First-principles data

formula  space group  case  functional  result
SnPbSe2Te  R3m  nanosheet, thickness of 2 layers  rev-vdW-DF2  mean distance to the nearest neighbour 2.855 Å; height between the outermost atoms 17.55 Å; mean spacing of the layers 10.00 Å
Pd-Sn compound PdSn  -  slab cut parallel to the (010) plane, thickness of about 8 Å, with substitution of the outermost Pd by Au  PBE  mean distance to the nearest neighbour 2.742 Å; height between the outermost atoms 6.643 Å; distance from a replaced site to the nearest atom of the rest of the film 2.769 Å
2H-Ag  -  (0001) slab, 4.7 Å thick film  r2SCAN  mean distance to the nearest neighbour 2.904 Å; distance between the film's outermost nuclei 2.395 Å; shortest distance between two atoms 2.904 Å
ZB GaAs  -  (110) slab, 8.0 Å thick film  PBEsol  mean distance to the nearest neighbour 2.449 Å; distance between the film's outermost nuclei 6.561 Å; shortest distance between two atoms 2.435 Å